Simulation summary

Formula, System, Theory, Remark, Result
gaseous AsF2Cl, name: chlorodifluoroarsine, ωB97M-V without VV10//ωB97X-D3(BJ), -, μ_tot 2.32 D
gaseous GeMe3(SiH3), -, PBE0-D3(BJ), -, "molecular dipole 1.04 D; highest occupied molecular orbital eigenvalue, ε_HOMO -7.46 eV; calculated energy difference between the LUMO and the HOMO 7.15 eV; ZPE correction to the electronic energy 353.1 kJ mol⁻¹; standard absolute molar entropy, 298 K 408 J/(mol K); harmonic IR peak position of the most intense band 830 cm-1"
gaseous CrO2Cl2, name: dichlorodioxochromium, ωB97M-V without VV10//ωB97X-D3(BJ), -, μ_tot 0.45 D
"Li–Au pair (neutral atoms, isolated)", "lowest electronic state located, positive if the negative end points away from Au", scalar-relativistic r²SCAN, -, dipole moment at a separation of 0.9 Å -4.72 D; dipole moment at a separation of 1 Å -5.30 D; dipole moment at a separation of 1.1 Å -4.93 D; dipole moment at a separation of 1.2 Å -4.41 D; dipole moment at a separation of 1.3 Å -4.10 D; dipole moment at a separation of 1.4 Å -3.97 D
gaseous BF3(thf), thf: tetrahydrofuran, PBE0-D3(BJ), -, "molecular dipole 6.50 D; highest occupied molecular orbital eigenvalue, ε_HOMO -9.28 eV; calculated energy difference between the LUMO and the HOMO 8.80 eV; ZPE correction to the electronic energy 348.4 kJ mol⁻¹; standard absolute molar entropy, 298 K 388 J/(mol K); harmonic IR peak position of the most intense band 1293 cm-1"
gaseous RhF2, name: rhodium difluoride, ωB97M-V without VV10//ωB97X-D3(BJ), -, μ_tot 0.00 D
gaseous ZnClI, -, ωB97X-D3(BJ), -, μ_tot 0.82 D
gaseous Hf(OiPr)2, name: diisopropoxohafnium, ωB97M-V without VV10//ωB97X-D3(BJ), -, μ_tot 1.90 D
gaseous Mo(MeCp)(CO), name: carbonyl(methylcyclopentadienyl)molybdenum, ωB97M-V without VV10//ωB97X-D3(BJ), a ground state's spin is unsure, μ_tot 3.54 D
"Mg–Bi pair (neutral atoms, isolated)", "lowest electronic state located, positive if the negative end points away from Bi", scalar-relativistic r²SCAN, -, dipole moment at a separation of 0.6 Å 0.65 D; dipole moment at a separation of 0.7 Å 1.46 D; dipole moment at a separation of 0.8 Å -0.75 D; dipole moment at a separation of 0.9 Å -0.82 D; dipole moment at a separation of 1 Å -0.75 D; dipole moment at a separation of 1.1 Å -1.03 D
"Cs–W pair (neutral atoms, isolated)", "lowest electronic state located, positive if the negative end points away from W", scalar-relativistic r²SCAN, -, dipole moment at a separation of 2.6 Å -7.17 D; dipole moment at a separation of 2.8 Å -7.72 D
an isolated pair of neutral Al and Si atoms, "lowest electronic state found, positive if the Si end is positive", scalar-relativistic r²SCAN, -, dipole moment at a separation of 0.9 Å -0.79 D; dipole moment at a separation of 1 Å -0.85 D; dipole moment at a separation of 1.1 Å -0.92 D; dipole moment at a separation of 1.2 Å -1.02 D; dipole moment at a separation of 1.3 Å -0.67 D; dipole moment at a separation of 1.4 Å -0.90 D
gaseous TiCl4, name: titanium tetrachloride, ωB97M-V without VV10//ωB97X-D3(BJ), -, μ_tot 0.00 D
gaseous [Al(NEtMe)3]2, -, PBE0-D3(BJ), -, "molecular dipole 0.84 D; highest occupied molecular orbital eigenvalue, ε_HOMO -5.53 eV; calculated energy difference between the LUMO and the HOMO 5.25 eV; ZPE correction to the electronic energy 1757.9 kJ mol⁻¹; standard absolute molar entropy, 298 K 898 J/(mol K); harmonic IR peak position of the most intense band 1038 cm-1"
gaseous VH(OH)Cl3, -, ωB97X-D3(BJ), -, μ_tot 2.04 D
gaseous N2H, name: diazenyl radical, ωB97M-V without VV10//ωB97X-D3(BJ), -, μ_tot 1.92 D
gaseous Rh2(C5HF6N2)4(MeCN)2 (C5HF6N2 has SMILES FC(F)(F)c1cc(C(F)(F)F)[n-]n1), "from the crystal with space group P-1, 1 formula unit per primitive cell", rev-vdW-DF2, -, total dipole moment μ_tot 0.17 D; average length of the Rh–N bonds 2.063 Å; mean bridged Rh-Rh distance 2.366 Å
gaseous triplet RuH(OC6H5)(tmm)(CO)2, tmm: trimethylenemethane, ωB97X-V, "a species has a lower, rearranged form; a species is a high-lying triplet, not what would really form", μ_tot 3.37 D
gaseous SnI4, name: tin tetraiodide, ωB97M-V without VV10//ωB97X-D3(BJ), -, μ_tot 0.02 D
gaseous BiCl2(OSiMe3), -, PBE0-D3(BJ), -, "molecular dipole 2.91 D; highest occupied molecular orbital eigenvalue, ε_HOMO -8.05 eV; calculated energy difference between the LUMO and the HOMO 6.23 eV; ZPE correction to the electronic energy 307.5 kJ mol⁻¹; standard absolute molar entropy, 298 K 502 J/(mol K); harmonic IR peak position of the most intense band 909 cm-1"
gaseous AlMe(NEt2), name: (diethylamido)(methyl)aluminium, ωB97M-V without VV10//ωB97X-D3(BJ), -, μ_tot 0.58 D
gaseous SiI3, name: triiodosilyl radical, ωB97M-V without VV10//ωB97X-D3(BJ), -, μ_tot 0.23 D
gaseous SbHCl2, -, PBE0-D3(BJ), -, "molecular dipole 2.61 D; highest occupied molecular orbital eigenvalue, ε_HOMO -8.00 eV; calculated energy difference between the LUMO and the HOMO 6.11 eV; ZPE correction to the electronic energy 24.3 kJ mol⁻¹; standard absolute molar entropy, 298 K 314 J/(mol K); harmonic IR peak position of the most intense band 1938 cm-1"
gaseous NbOBr3, -, PBE0-D3(BJ), -, "molecular dipole 1.16 D; highest occupied molecular orbital eigenvalue, ε_HOMO -8.99 eV; calculated energy difference between the LUMO and the HOMO 5.59 eV; ZPE correction to the electronic energy 15.7 kJ mol⁻¹; standard absolute molar entropy, 298 K 383 J/(mol K); harmonic IR peak position of the most intense band 1052 cm-1"
gaseous Al(CH3CH(CH2)CH3)2(dmap), dmap: 1-dimethylamino-2-propoxide, PBE0-D3(BJ), -, "magnitude of the electric dipole moment, μ 4.75 D; orbital energy of the HOMO, ε_HOMO -6.22 eV; calculated ε_LUMO − ε_HOMO 5.81 eV; zero-point correction 1093.7 kJ mol⁻¹; S⦵ at 298 K 616 J/(mol K)"
gaseous GeCl3(SMe), name: trichloro(methanethiolato)germane, ωB97M-V without VV10//ωB97X-D3(BJ), -, μ_tot 2.38 D
gaseous TaOCl3, -, PBE0-D3(BJ), -, "molecular dipole 1.65 D; highest occupied molecular orbital eigenvalue, ε_HOMO -9.75 eV; calculated energy difference between the LUMO and the HOMO 6.99 eV; ZPE correction to the electronic energy 18.3 kJ mol⁻¹; standard absolute molar entropy, 298 K 360 J/(mol K); harmonic IR peak position of the most intense band 419 cm-1"
"Ne–Bi pair (neutral atoms, isolated)", "lowest electronic state located, positive if the negative end points away from Bi", scalar-relativistic r²SCAN, -, dipole moment at a separation of 2 Å -2.05 D; dipole moment at a separation of 2.2 Å -1.64 D; dipole moment at a separation of 2.4 Å -1.21 D; dipole moment at a separation of 2.6 Å -0.86 D; dipole moment at a separation of 2.8 Å -0.59 D; dipole moment at a separation of 3 Å -0.40 D
gaseous n-C6H14, name: hexane, ωB97M-V without VV10//ωB97X-D3(BJ), -, μ_tot 0.00 D; static isotropic electronic polarizability α_iso 11.8 Å^3
gaseous [Li(NH2)]2, -, PBE0-D3(BJ), -, "molecular dipole 0.00 D; highest occupied molecular orbital eigenvalue, ε_HOMO -5.73 eV; calculated energy difference between the LUMO and the HOMO 5.21 eV; ZPE correction to the electronic energy 136.8 kJ mol⁻¹; standard absolute molar entropy, 298 K 289 J/(mol K); harmonic IR peak position of the most intense band 559 cm-1"
gaseous Al(C2H5)2(hfac), hfac: hexafluoroacetylacetonate, PBE0-D3(BJ), -, "magnitude of the electric dipole moment, μ 0.87 D; orbital energy of the HOMO, ε_HOMO -6.94 eV; calculated ε_LUMO − ε_HOMO 3.54 eV; zero-point correction 519.4 kJ mol⁻¹; S⦵ at 298 K 604 J/(mol K)"
gaseous SeH(SiH3), name: hydrido(silyl)selenium, ωB97M-V without VV10//ωB97X-D3(BJ), -, μ_tot 0.81 D